DFT results

crystal, symmetry, case, theory, remark, result
Fe2CoMn3, "P2/m, monoclinic", -, DFT-LDA, not the ground state; doubtful, volume 9.8 Å³ per atom
Cs2VBr4I2, "I4/mmm, tetragonal", -, vdW-DF-C09, "doubtful: the cells may be in different spin or electronic states, so their differences needn't come from the stated change", density of states within about 0.2 eV of the Fermi level 0.811 states/eV per atom
Co6AgAl2, "Fmmm, orthorhombic", -, HSE06 hybrid DFT, doubtful: it relaxed to a cell whose proportions differ from the given one's by over 8%, density of states within about 0.2 eV of the Fermi level 0.169 states/eV per atom; spin polarisation near the Fermi level 44.42 %; largest spin moment on one atom 2.165 μB
Hf5TaVC3, "P3m1, trigonal", -, r2SCAN meta-GGA, -, density of states within about 0.2 eV of the Fermi level 0.390 states/eV per atom; spin polarisation near the Fermi level 16.61 %; largest spin moment on one atom 2.080 μB
SnSeTe, "C2/m, monoclinic", -, rVV10, -, bulk modulus 44 GPa
KFeSe2, "C2/c, monoclinic", +1.5% biaxial strain parallel to (001), DFT (PBEsol), -, theoretical smallest direct gap 0.519 eV
ZnPb4Se4Te, "I4mm, tetragonal", -, r2SCAN meta-GGA, doubtful, hole mass (harmonic mean over directions) 0.319 m_e
C8H8Fe2N8O4S2, "P-1, triclinic", under 0.5 GPa pressure, HSE06+D3(BJ), doubtful: the cell isn't fully relaxed; without LO-TO splitting, top optical phonon 3252 cm⁻¹